Calculated properties

* Mn2CoS2O4 in Cm, -1.6% uniaxial strain along [010]: rVV10 volume per atom 13.1 Å³ per atom
* hexagonal ZnIn2S4 in P-3m1: B1WC computed band-gap energy 1.26 eV; vs measured: ZnIn2S4 (phase not stated): optical gap = 2.47 eV (powder, direct Tauc plot, sample DI-120 prepared at 120 C, diffuse reflectance)
* Rb2HgF6 in Fm-3m: DFT-LDA volume per atom 15.8 Å³ per atom
* SrZrSbPO8 in Cm, #8: HSE06 hybrid DFT average distance from the P site to its 4 nearest neighbors 1.542 Å
* SrPdFeBi2 in F222, #22: MS-B86bl (remark: doubtful: it includes the strain energy of another functional's geometry) ΔEf -0.29 eV per atom
* C8H10ClNO in P-1, #2: r²SCAN+D3(BJ) (remark: doubtful) directionally averaged hole effective mass (harmonic mean) 2.358 m₀
* VSnO4 in Pmn21: DFT (PBEsol) ΔEf -1.96 eV per atom
* Cs2NaRhF6 in Fm-3m, #225: SG4 ΔEf -2.31 eV per atom
* PrAgAl3 in I4mm, #107: r2SCAN meta-GGA (remark: doubtful: the cell isn't fully relaxed) magnetization M 0.49 Bohr magnetons per atom
* FeBi2F8 in C2/m, +0.5% biaxial strain in the (001) plane: HSE06 hybrid DFT distance from bismuth to the furthest atom in its first coordination sphere 2.831 Å, εzz (z normal to the (001) plane) -0.518 %
* VPdPt in Pmmm, #47: HSE06 hybrid DFT density of states within about 0.4 eV of the Fermi energy 0.564 states/eV per atom
* AuPd4 in Immm, #71: RPA@r²SCAN relative energy vs. the I4/mmm polymorph -6.14 meV per atom